Computed values

We ran r2SCAN+rVV10 on the reaction C4H10O3P* + H2 → BuPO3H2 + H* at a full inhibitor layer of butylphosphonic acid (bound by BuPO3H2 + OH* → PC4H10O3* + H2O; 5.4 per nm²) on amorphous Al2O3 with 7.2 OH per nm² (1.11 nm² cell) (remark: one patch of a glass that a learned potential made; the reference surface relaxed to a lower form; the slab has a lower form) and found that its d_TS(H–O) of the bond formed in the reaction is 1.18 Å, its d_TS(H–Al) of the bond formed in the reaction is 1.69 Å, its transition-state distance of the cleaved H-H bond is 1.05 Å, its shorter of the two scissile oxygen–aluminum bond distances at the transition state is 1.79 Å, its longer of the two scissile O–Al bond lengths in the TS geometry is 2.17 Å and its lower limit of the transition-state imaginary frequency is 659 1/cm.